Calculated properties

According to DFT (PBEsol), SrTiGeO5 in #14 has an electron band mass of 1.04 m0.
According to WC, HfGeO4 in #166 has an electron band mass of 0.38 m0.
According to LAK, ordered InP0.25As0.75 in #8 has an electron band mass of 0.04 m0.
At the rev-vdW-DF2 level, HfSnS4 in #164 (-0.8% uniaxial deformation along [11-20]) (remark: doubtful) shows an electron band mass of 0.44 m0.
At the DFT (PBEsol) level, Cs2SBr3I3 in #160 (remark: doubtful) shows an electron band mass of 0.29 m0.
According to rSCAN, Zr3GeO8 in #25 has an electron band mass of 0.51 m0.
According to revTPSS, ordered Sn0.125Si0.875C in #160 (strained +1.2% in shear between [0001] and [1-100]) (remark: doubtful) has an electron band mass of 0.45 m0.
According to PBE+D3(BJ), InGaSSe in R3m (-1.5% uniaxial strain along [11-20]) has an electron band mass of 0.13 m0.
According to PBE+D3(BJ), InGaAlP3 in #8 has an electron band mass of 0.36 m0.
According to GLLB-SC, MgSnZn2O4 in #111 has an electron band mass of 0.54 m0.
At the PBE+rVV10L level, As2S3 in #12 shows an electron band mass of 0.32 m0.
According to revTPSS, NaLaTi2O6 in #225 has an electron band mass of 0.55 m0.